Task: estimate the DD-r2SCAN result for the Re_Hf defect in monoclinic hafnium(IV) oxide [P2_1/c, monoclinic] (total magnetization (μB): 2 for q = -1, 3 for q = -2) (remark: a lower electronic state was found; one charge is never the lowest (negative U); the spin is unsure; one vibration describes it poorly; the host also self-traps holes; from an extrapolated curve; such barriers missed their lab check, and real ones can be far lower).
Answer: Marcus activation energy for hole capture by the defect in charge state -2 0.64 eV

Task: estimate the HISS result for the Mn_Ga-Vac_Ga associate in alpha-gallium mononitride (total magnetization (μB): 1 for q = +2, 2 for q = +1) (remark: the spin is unsure; may be a broken-symmetry spin state; such barriers missed their lab check, and real ones can be far lower).
Answer: non-radiative electron-capture barrier by Marcus theory, starting from charge state +2 1.73 eV, classical hole capture barrier at charge +1 from the configuration coordinate diagram 0.03 eV and Marcus activation energy for hole capture by the defect in charge state +1 0.03 eV

Task: estimate the HSE06 hybrid DFT result for the Rh_i defect in beta-trisilicon tetranitride (total magnetization (μB): 0 for q = -1, 1 for q = -2) (remark: one charge is never the lowest (negative U); from an extrapolated curve; such barriers missed their lab check, and real ones can be far lower).
Answer: non-radiative electron-capture barrier by Marcus theory, starting from charge state -1 0.15 eV

Task: estimate the r2SCAN meta-GGA result for the H_i defect in α-aluminum(III) oxide (total magnetization (μB): 0 for q = +1, 1 for q = 0) (remark: one charge is never the lowest (negative U); other motions may carry the capture; one vibration describes it poorly; from an extrapolated curve; such barriers missed their lab check, and real ones can be far lower).
Answer: Marcus activation energy for hole capture by the defect in charge state 0 0.06 eV

Q: What does HSE06 hybrid DFT give for the As_Si-H_i associate in quartz (silicon(IV) oxide) [P3_221, trigonal] (overall spin moment 1 μB when the defect charge is +1, 0 μB when it is 0, metastable arrangement when it is 0) (remark: one charge is never the lowest (negative U); such barriers missed their lab check, and real ones can be far lower)?
A: The non-radiative electron-capture barrier by Marcus theory, starting from charge state +1 is 2.40 eV, the classical hole capture barrier at charge 0 from the configuration coordinate diagram is 0.10 eV and the Marcus activation energy for hole capture by the defect in charge state 0 is 0.03 eV.

Task: estimate the HISS result for the Ni_Si defect in elemental silicon-I (total magnetization (μB): 1 for q = +1, 0 for q = 0) (remark: the spin is unsure; a lower electronic state was found; the carrier changes its orbital on the way; such barriers missed their lab check, and real ones can be far lower).
Answer: Marcus activation energy for hole capture by the defect in charge state 0 0.00 eV

Task: estimate the HSE06 hybrid DFT result for the Te_O defect in monoclinic zirconium(IV) oxide [P2_1/c, monoclinic] (O site with Zr coordination number 3 and average bond distance 2.09 Å, supercell moment 0 μB for charge +2, 1 μB for charge +1, metastable atomic arrangement for charge +1) (remark: it has rearranged away from the named sites; one charge is never the lowest (negative U); such barriers missed their lab check, and real ones can be far lower).
Answer: non-radiative electron-capture barrier by Marcus theory, starting from charge state +2 0.02 eV

Task: estimate the r2SCAN meta-GGA result for the Be_C defect in 4H-carborundum (k configuration on the C sublattice, M(q = +3) = 1 μ_B, M(q = +2) = 0 μ_B) (remark: it has rearranged away from the named sites; a lower electronic state was found; such barriers missed their lab check, and real ones can be far lower).
Answer: non-radiative electron-capture barrier by Marcus theory, starting from charge state +3 0.90 eV, classical hole capture barrier at charge +2 from the configuration coordinate diagram 0.01 eV and Marcus activation energy for hole capture by the defect in charge state +2 0.01 eV

Q: What does DD-r2SCAN give for interstitial B in zinc-blende SiGe [F-43m] (an ordered alloy, net spin 1 μB at charge 0 and 0 μB at charge -1, in a metastable form at charge 0) (remark: one charge is never the lowest (negative U); the carrier changes its orbital on the way; such barriers missed their lab check, and real ones can be far lower)?
A: The non-radiative electron-capture barrier by Marcus theory, starting from charge state 0 is 0.09 eV and the Marcus activation energy for hole capture by the defect in charge state -1 is 0.03 eV.

Task: estimate the r2SCAN meta-GGA result for the Vac_Zn defect in wurtzite zinc monoxide [P6_3mc, hexagonal] (total magnetization (μB): 2 for q = 0, 1 for q = -1) (remark: such barriers missed their lab check, and real ones can be far lower).
Answer: non-radiative electron-capture barrier by Marcus theory, starting from charge state 0 0.70 eV, classical hole capture barrier at charge -1 from the configuration coordinate diagram 0.00 eV and Marcus activation energy for hole capture by the defect in charge state -1 0.00 eV

Task: estimate the DD-r2SCAN result for Fe on Ga's site in β-Ga2O3 [C2/m] (on the Ga site with 6 O neighbours at a mean 2.00 Å, net spin 4 μB at charge +1 and 5 μB at charge 0) (remark: the spin is unsure; the carrier changes its orbital on the way; the host also self-traps holes; such barriers missed their lab check, and real ones can be far lower).
Answer: Marcus activation energy for hole capture by the defect in charge state 0 0.00 eV

Q: What does DD-r2SCAN give for the Vac_In defect in monoclinic indium gallium zinc oxide (InGaZnO4) [P2/m, monoclinic] (with an ordered cation distribution, In sublattice site surrounded by 6 O at 2.19 Å on average, net spin moment 1 μB when the charge is 0 and 2 μB when it is -1, in a metastable geometry when it is 0) (remark: may be a broken-symmetry spin state; one charge is never the lowest (negative U); other motions may carry the capture; from an extrapolated curve; such barriers missed their lab check, and real ones can be far lower)?
A: The non-radiative electron-capture barrier by Marcus theory, starting from charge state 0 is 0.38 eV.